Formula & Space group & System & Functional & Remark & Result \\
\hline
La2ZnSi & P21/m & - & r2SCAN+rVV10 & - & near-Fermi-level density of states (DOS, window half-width ≈ 0.4 eV) 0.860 states/eV per atom \\
Cu$_3$Pt$_2$ & C2/m, no. 12 & V$_{\mathrm{Cu}}$ (q = 0) center (site 2 of 2), 30 atoms per supercell & r2SCAN+SOC & - & near-Fermi-level density of states (DOS, window half-width ≈ 0.4 eV) 0.601 states/eV per atom \\
iridium monoboride & - & (100) slab, t ≈ 8 Å, outermost Ir atoms replaced with Co & TM & - & net spin moment 0.2 μ_B/atom \\
Pt2Si & I4/mmm & Pb substituting for Si, 1 in 8 & DFT (r2SCAN) & - & near-Fermi-level density of states (DOS, window half-width ≈ 0.4 eV) 0.257 states/eV per atom \\
AsHf$_6$MnP & P-6, no. 174 & - & MACE-MPA-0 (machine-learned potential) & - & G$_H$ 53.29 GPa; aggregate Young's modulus Y (VRH) 141.8 GPa; ω$_{max}$(Γ) of the simulation cell 209.3 cm⁻¹; mixing enthalpy with respect to P-62m Hf$_6$MnAs$_2$ and P-62m Hf$_6$MnP$_2$ -1.454 meV per atom; ν (Hill average) 0.331; isotropic aggregate V$_P$ 4.132 km s⁻¹ \\
CaCoH$_6$Li & - & (110) slab, t ≈ 9 Å, outermost H atoms replaced with F & vdW-DF2 & - & electron affinity χ 3.7 eV \\
Ge$_2$Ni$_2$PdPt & P4mm, no. 99 & Ga$_{\mathrm{Ge}}$ center (next to 4 Ni, 1 Pd and 4 Pt), on 1 of 8 sublattice sites & optB88-vdW & doubtful: it includes the strain energy of another functional's geometry & substitution energy E$_{sub}$ -0.4 eV \\
Al$_2$Ga$_3$P$_3$Sb$_2$ & Imm2, no. 44 & - & hybrid DFT (HSE06) & - & atomic volume 24 Å^3/atom \\